Calculated properties

When the bismuth gallium sulfide BiGa2S4 (P4/nnc) is calculated with DFT-r2SCAN, the effective static dielectric constant seen by a point charge is 14.1.
We ran r²SCAN+rVV10 on BaBS3 (P21/c) and found that its effective static dielectric constant seen by a point charge is 7.9.
We ran DFT-r2SCAN on KGaGeS4 (P21) and found that its effective static dielectric constant seen by a point charge is 7.4.
We ran DFT-r2SCAN on KGe3As3 (Pnma) and found that its effective static dielectric constant seen by a point charge is 11.3.